Crystal; System; Theory; Remark; ⟨d_NN⟩ around B [Å]; B off-center displacement [Å]; ⟨d_NN⟩ of the replaced atom in the pure host [Å]
InP (F-43m) with B on 6.25% of the In sites (1.2×10²¹ cm⁻³); periodic array of neutral dopants, at the undoped r2SCAN+rVV10 lattice, site symmetry -43m; r²SCAN; not checked against measurements; 2.098; 0.00; 2.549